Compound; Symmetry; Case; Functional; Result; observed
Y₂FeIn; P4/mmm; -; r2SCAN; "principal component of the electric field gradient at the yttrium site 0.96 ×10²¹ V/m²; electric field gradient asymmetry η at the yttrium nucleus 0.00; principal component of the electric field gradient at the iron site -6.21 ×10²¹ V/m²; electric field gradient asymmetry η at the iron nucleus 0.00; principal component of the electric field gradient at the indium site -10.3 ×10²¹ V/m²; electric field gradient asymmetry η at the indium nucleus 0.00"; -
C₈H₄O₆U; C2/c; -; r2SCAN+rVV10; "stiffness matrix element C44 17.0 GPa; stiffness matrix element C55 12.5 GPa; stiffness matrix element C66 7.2 GPa; stiffness matrix element C15 -0.9 GPa; stiffness matrix element C25 -10.3 GPa; stiffness matrix element C35 -22.6 GPa"; -
copper gallium telluride (CuGaTe₂); R3m; -; r2SCAN+rVV10; incompressibility 55 GPa; CuGaTe2 (chalcopyrite, I-42d): bulk modulus 44 GPa
YRu₂CP; Cmcm; -; r2SCAN; formation energy from the elements -0.78 eV atom⁻¹; -
NiMn₄O₈; C2/m; -; r2SCAN+U; "average volume of nickel atoms by Bader partitioning 9.4 Å³; average volume of manganese atoms by Bader partitioning 7.7 Å³; average volume of oxygen atoms by Bader partitioning 13.2 Å³"; -
Li₃Pu₃SnS₈; R3̄m; -; HSE06; computed smallest direct gap 0.79 eV; -
VNiRuGa; F4̄3m; -; r2SCAN; "d_NN(Ni–Ga) 2.55 Å; d_NN(V–Ni) 2.55 Å; d_NN(V–Ru) 2.55 Å"; -
Ca₄Ag₅Sn₃; Cm; -; r2SCAN; computed E_g^SOC 0.00 eV; -
Sc₃S₂; R3̄m; -; r2SCAN; "ρλ along the worst axis 28.6 ×10⁻¹⁶ Ω m²; spin polarisation of the current 30 %"; -
Cs₂Zn₃PuF₁₂; R3̄m; -; r2SCAN; "m_e* (DOS) 31 m0; N_C (300 K) 4.2e+21 per cm³; energy offset of the next same-spin conduction band 0.00 eV; exchange splitting between the conduction band minima of the two spin channels 1.12 eV; hole eff. mass 1.2 m0; effective hole mass for density of states calculations 3.1 m0"; -
AgUF₆; R3̄; -; r2SCAN+U; "m_e* (DOS) 3.2 m0; N_C (300 K) 1.5e+20 per cm³; energy offset of the next same-spin conduction band 0.07 eV; exchange splitting between the conduction band minima of the two spin channels 0.16 eV; hole eff. mass 12 m0; effective hole mass for density of states calculations 19 m0"; -
KLiCa2Cl6; R3; -; r2SCAN+rVV10 shifted to the HSE06 gap; "absorption threshold for vertical transitions at α = 1 μm⁻¹ 7.06 eV; computed absorption onset relative to the band gap 0.04 eV; absorption threshold for vertical transitions at α = 10 μm⁻¹ 7.52 eV; direct absorption coefficient at 589 nm 0.00 per μm; η_max of an ideal 0.5 μm thick solar cell (direct transitions only) 0.0 %"; -
Ga₄Al; P4/mmm; -; r2SCAN; "n(Ga 4s) per atom summed over filled states 1.1; DOS-weighted average of E − E_F over occupied Ga 4s states -5.83 eV; n(Ga 4p) per atom summed over filled states 1.9; DOS-weighted average of E − E_F over occupied Ga 4p states -3.57 eV; n(Al 3p) per atom summed over filled states 2.0; DOS-weighted average of E − E_F over occupied Al 3p states -4.94 eV"; -
LaPt₃Sb; I4mm; -; r2SCAN; "imaginary dielectric function ε_2 (interband only) at 0.5 eV 28; imaginary dielectric function ε_2 (interband only) at 0.75 eV 45; imaginary dielectric function ε_2 (interband only) at 1 eV 31; imaginary dielectric function ε_2 (interband only) at 1.25 eV 35; imaginary dielectric function ε_2 (interband only) at 1.5 eV 26; imaginary dielectric function ε_2 (interband only) at 2 eV 16"; -
Sr₃Ga₂Si₄; C2/m; -; r2SCAN; "imaginary dielectric function ε_2 (interband only) at 0.5 eV 20; imaginary dielectric function ε_2 (interband only) at 0.75 eV 10; imaginary dielectric function ε_2 (interband only) at 1 eV 13; imaginary dielectric function ε_2 (interband only) at 1.25 eV 17; imaginary dielectric function ε_2 (interband only) at 1.5 eV 16; imaginary dielectric function ε_2 (interband only) at 2 eV 16"; -
NaZn4AsP2; R-3m; -; r2SCAN; energy offset between the first and second valence bands 0.00 eV; -
Hf₄AuZn; P4/mmm; -; r2SCAN; "optical reflectivity R at 450 nm 55 %; optical reflectivity R at 550 nm 50 %; optical reflectivity R at 633 nm 54 %; optical reflectivity R at 650 nm 54 %"; -
RhAl4; C2/c; -; r2SCAN; "bare plasma frequency ω_pl 2.62 eV; r.m.s. Fermi speed 4.25 ×10⁵ m/s; bulk resistivity × electron mean free path 33.4 ×10⁻¹⁶ Ω m²; smallest principal plasma frequency 2.48 eV; largest principal plasma frequency 2.86 eV; figure of merit ρλ along the optimal transport axis 29.3 ×10⁻¹⁶ Ω m²"; -
CsCr3S5; C2/m; -; r2SCAN; "m_e* (17° from c*) 0.72 m0; m_e*[010] 2.5 m0; m_e* at 17° from a 5.5 m0"; -
NaTlMnBr6; P312; -; HSE06; maximum absolute local magnetic moment on Mn (atomic-sphere integration) 4.54 μB; -
CaLaIrPd; F4̄3m; Mössbauer signal from 193Ir nuclei; r2SCAN; "iridium isomer shift referenced to metallic iridium 2.36 mm/s; Ir quadrupole splitting 0.00 mm/s"; -
CsLiIn₂Cl₈; R3̄; -; r2SCAN+rVV10; formation energy from the elements -1.71 eV atom⁻¹; -
La₂RuPdN; P4/mmm; -; r2SCAN; "imaginary dielectric function ε_2 (interband only) at 0.5 eV 18; imaginary dielectric function ε_2 (interband only) at 0.75 eV 27; imaginary dielectric function ε_2 (interband only) at 1 eV 26; imaginary dielectric function ε_2 (interband only) at 1.25 eV 25; imaginary dielectric function ε_2 (interband only) at 1.5 eV 24; imaginary dielectric function ε_2 (interband only) at 2 eV 16"; -
Y₂ZnNiO₆; R3̄; -; r2SCAN+U; volume 10.7 Å³/atom; -